With r²SCAN+rVV10, we obtain for a sheet of tetragonal PbFAt [P4/nmm, no. 129] (2-layer) a calculated band gap of 2.0 eV.

With HSEsol, we obtain for Na4Lu4SeS7 [R3m] a calculated band gap of 3.1 eV.

With HSE06, we obtain for a (010)-oriented monoclinic In5NP3As surface [Cm, no. 8] (8.1 Å thick film) a calculated band gap of 1.7 eV.

With vdW-DF3-opt1, we obtain for orthorhombic Ti5VRh6 [Immm, no. 71] a calculated band gap of 0.0 eV.

Calculations on a (100) film of CaCuP2 (film thickness ~10 Å, plane indexed on the ordered lattice) with HSEsol yield a calculated band gap of 0.0 eV.

Calculations on tetragonal TaPd9Ga2 [I4/mmm, no. 139] with HSE06 yield a calculated band gap of 0.0 eV.

With HSE06, we obtain for trigonal Ti3VC2P2 [P3m1, no. 156] a calculated band gap of 0.0 eV.

With HSE06, we obtain for VS [Pnma] a calculated band gap of 0.0 eV.

Calculations on V4CoOs3 [Im-3m] with PBEsol yield a calculated band gap of 0.0 eV.

With LDA, we obtain for hexagonal Ni2SnTe2 [P63/mmc, no. 194] a calculated band gap of 0.0 eV.

With HSE06, we obtain for cubic TiTaW2 [F-43m, no. 216] a calculated band gap of 0.0 eV.

With rev-vdW-DF2, we obtain for orthorhombic Sc2Cu2Al2InSn [Cmmm, no. 65] a calculated band gap of 0.0 eV.

With HSE06, we obtain for the (010) surface of Sr2Zn3O5 [Immm] (4.2 Å film) a calculated band gap of 3.2 eV.

With LDA, we obtain for a sheet of monoclinic BiSb5SeTe8 [Cm, no. 8] (thickness 1 layer) a calculated band gap of 0.6 eV.

With HSE06@PBE, we obtain for monoclinic InAl5Sb2As4 [Pm, no. 6] a calculated band gap of 1.3 eV.

With HISS, we obtain for a (110)-oriented tetragonal Ir3Ni surface [P4/mmm, no. 123] (3.8 Å thick film) a calculated band gap of 0.0 eV.